{"formula": "regular Si–O bond near the a-SiO2/a-InGaZnO4 interface (model 2)", "case": "2.1 Å into the amorphous SiO2 from interface 1, total charge 0, reaction: Si-O + a free H atom → Si• + H-O", "xc": "LC-ωPBE", "remark": "one path at one site in one model; an end point may not be fully relaxed; the path dips below its start; not checked against measurements", "energy of the initial state relative to the neutral site alone and a free H atom [eV]": 0.13}